Calculated properties

Q: What does PBE+D3 give for BrC3Se (C2/c, monoclinic)?
A: The heat of formation is 0.37 eV/atom.